Q: What does r²SCAN give for an O atom (bonded to 2 In and 2 Zn; 3.34 Å from the defect) at an O vacancy (charge +2; the missing O was bonded to 1 In, 1 Ga and 2 Zn; nearest metals Zn at 1.9 Å, Zn at 2.2 Å, Ga at 2.4 Å, In at 2.6 Å and Zn at 3.1 Å) in amorphous In-Ga-Zn-O (In:Ga:Zn = 5:1:6) (remark: not checked against measurements; a learned potential made the glass; without the cell's charged background, about 0.2 eV higher per unit of positive charge; with the core hole its sign may differ)?
A: The O 1s XPS binding energy shift (initial-state approximation) referenced to the mean of all O sites in the defect-free film is 0.02 eV and the initial-state ΔBE(O 1s) vs. the same atom without the defect is 0.13 eV.

Q: What does HISS give for the W_Hf–H_i center in ordered Hf0.5Zr0.5O2 (#7) (total magnetic moment 2 μB for q = -1 and 1 μB for q = -2, metastable configuration at q = -2) (remark: the host also self-traps holes; such values missed their lab check)?
A: The emission bandwidth at 0 K for hole capture by a center of charge -2 is 0.49 eV.

Task: estimate the r²SCAN result for Br bound to the Ti vacancy in TiSi2 (titanium disilicide) (#63) (Br adjacent to 8 Si, relative to the defect-free crystal and gas-phase Br2, pure Ti as reservoir for the removed Ti) (remark: not checked against measurements).
Answer: E_sol (no ZPE) 7.19 eV and ZPE-corrected solution energy 7.21 eV

Q: What does r²SCAN give for an In atom (neighbours O at 2.06, 2.07, 2.07, 2.09 and 2.43 Å; nearest metal Ga at 2.94 Å; 2.76 Å from the defect) at interstitial H (charge +1; as a hydroxyl; nearest metals In at 2.5 Å, In at 2.6 Å, In at 2.8 Å, In at 2.9 Å and Ga at 3.1 Å) in amorphous In-Ga-Zn-O (In:Ga:Zn = 2:3:1) (remark: not checked against measurements; a learned potential made the glass; without the cell's charged background, about 0.2 eV higher per unit of positive charge; with the core hole its sign may differ)?
A: The In 1s XPS binding energy shift (initial-state approximation) referenced to the mean of all In sites in the defect-free film is 0.10 eV and the initial-state ΔBE(In 1s) vs. the same atom without the defect is 0.43 eV.